First-principles data

HISS+SOC predicts that a slab cut parallel to the (110) plane of GaInLaY (about 8 Å thick, with Sn for the outermost In) has a computed electronic band gap of 0.00 eV.
BEEF-vdW gives orthorhombic Ga2Te5 (digallium pentatelluride) [Cmc21] (remark: doubtful: it includes the strain energy of another functional's geometry) a ΔH_f of -0.23 eV per atom.
DFT (PBEsol) gives a slab cut parallel to the (110) plane of IrMnTaTi (about 9 Å thick, with Co for the outermost Ir) a magnetic moment of 0.05 Bohr magnetons per atom.
DFT (PBEsol) predicts that the (010) facet of orthorhombic As2BaCdSr [Cmc21] (8.7 Å film) has a surface energy σ of 0.66 J/m^2.